Simulation summary

ordered Cd0.8Zn0.2Te(1 0 0) surface [I-4] (20.2 Å slab) was studied in r2SCAN+D4, where its calculated smallest direct gap equals 1.197 eV. Experiment gives Cd0.8Zn0.2Te (alloy, F-43m) an optical gap of 1.57 eV (300 K, transmission cut-on energy, optical transmission).
An atomically thin sheet of Al2 Mg2 Se3 Te2 [P-3m1] (2-layer stack) was studied in rVV10, where its EA equals 3.55 eV.